DFT (PBEsol) predicts that a neutral Ga vacancy defect (Vac_Ga) in ZrAuGa₂ [P4/mmm] (pure-element reservoirs, 32-atom supercell) has a formation energy of 1.75 eV. DFT (r2SCAN) predicts that a neutral N vacancy defect (Vac_N) (site 1 of 5) in Al₂B₄N₅As [Cm] (pure-element reservoirs, 24-atom supercell) has a formation energy of 4.01 eV. DFT (PBEsol) predicts that a neutral C self-interstitial (Cᵢ) in Hf₃NbC₄ [Cmmm] (pure-element reservoirs, 32-atom supercell) has a formation energy of 4.13 eV. hybrid DFT (HSE06) predicts that neutral H in an interstitial position (Hᵢ) in SnGe₃Te₄ [Pm] (pure-element reservoirs, 32-atom supercell) (remark: doubtful: it includes the strain energy of another functional's geometry) has a formation energy of 1.17 eV. PET-OMat-S (machine-learned potential) gives a neutral Nb-on-Zr antisite in ZrNbGe2Sb2 [P4mm] (24-atom cell, from the pure elements) a formation energy of 0.90 eV. r²SCAN+SOC gives a neutral Pt-on-Hf antisite in Mg2HfPt3 [P-3m1] (36-atom cell, from the pure elements) (remark: doubtful: it includes the strain energy of another functional's geometry) a formation energy of 2.14 eV. optB86b-vdW predicts that a neutral La vacancy defect (Vac_La) (site 2 of 2) in La₃ScO₆ [Amm2] (pure-element reservoirs, 30-atom supercell) (remark: doubtful: it includes the strain energy of another functional's geometry) has a formation energy of 13.17 eV. DFT (r2SCAN) predicts that a neutral Y-on-Zn antisite in YRhZn [P31m] (27-atom cell, from the pure elements) has a formation energy of 0.47 eV.